First-principles data

crystal & case & method & remark & highest energy on the proposed pathway, relative to the vapor-phase reactant [eV] \\
\hline
MoO$_{2}$Br$_{2}$(ads) → MoO$_{2}$Br(ads) + Br(ads) on Mo(110) at a Si precoverage of 10.7 nm⁻² & A = 1.12 nm² & optB88-vdW//rev-vdW-DF2 & the same calculation in rev-vdW-DF2 missed its lab check on clean surfaces' barriers; no saddle, as the path falls straight to the products; the top lies below the separated reactants or products & -2.36 \\